MoCl3 [P-31c] was studied in r2SCAN+U+rVV10 and HSE06, where its high-frequency relative permittivity equals 3.75, its vibrational part of the static dielectric constant equals 1.11, its index of refraction equals 1.94, its Δn equals 0.244, its R (below E_g) equals 0.102 and its clamped-ion polarisability equals 11.1 Å³ per formula unit.

CuIn5Se4S4 [P-42m] was studied in r2SCAN + SOC (remark: The undoped crystal's own electrons and holes change the coefficient by 10 μV/K or more up to 10¹⁹ per cm³ at 600 K and up to 10²⁰ at 900 K, and the second set's often at heavier doping and lower temperature too. Those values, of which some even have their sign reversed, hang on the gap, and on giving electrons and holes the same relaxation time. r2SCAN usually makes a gap too narrow. HSE06 gives these bands a gap of 1.34 eV; The holes are so heavy that they may hop rather than move in bands, which the calculation assumes), where its intrinsic electron or hole concentration at 600 K equals 2.2e+17 cm⁻³ and its intrinsic electron or hole concentration at 900 K equals 3e+18 cm⁻³.

Within HSE06 + SOC, electron transport in Zr3WN6 [Cmc21] is found to have a highest power factor normalised by the relaxation time at 300 K of 9.1 ×10¹⁰ W/(m K² s), a highest power factor normalised by the relaxation time at 600 K of 25 ×10¹⁰ W/(m K² s) and a highest power factor normalised by the relaxation time at 900 K of 37 ×10¹⁰ W/(m K² s).

HgBeTe2 [P-4m2] was studied in r2SCAN+rVV10 and r2SCAN, where its max. longitudinal piezo coefficient e equals 0.17 C/m², its magnitude of the hydrostatic piezoelectric coefficient d_h equals 0.0 pC/N, its maximum longitudinal piezoelectric voltage coefficient equals 22.1 mV m/N, its highest electromechanical coupling constant K² (thickness mode) equals 0.2 %, its largest effective transverse piezoelectric coefficient of a clamped film equals 0.18 C/m² and its maximum energy harvesting figure of merit equals 0.24 GPa.

Within r²SCAN, the Bi 4f level in zavaritskite (BiOF) (reference: bismuth, in space group 166) is found to have a binding energy with respect to the top of the valence band of 157.11 eV, a shift in binding energy of 0.11 eV, a ΔBE (initial-state contribution) of -1.34 eV and a screening contribution to the core-level shift of 1.45 eV.

CaPdIrO6 [P-31c] (temp. 300 K) was studied in r²SCAN, where its 50% quantile of the κ_L-weighted phonon frequency distribution for a 100 nm grain size equals 95 cm-1 and its 90% quantile of the κ_L-weighted phonon frequency distribution for a 100 nm grain size equals 177 cm-1.

Within PBEsol + SOC, La5AsTe4 [I4/mmm] is found to have a superconducting T_c for a Coulomb pseudopotential of 0.10 of 0.00 K and a superconducting T_c for a Coulomb pseudopotential of 0.16 of 0.00 K.

Within r²SCAN, GaN [P42/mnm] (temp. 600 K) is found to have a 100 × F_cubic/F_harmonic at classical thermal displacements of 20, a % of heat-carrying phonon scattering from 4ph processes of 11 and a percentage of lattice thermal conductivity from wave-like tunnelling of 0.00.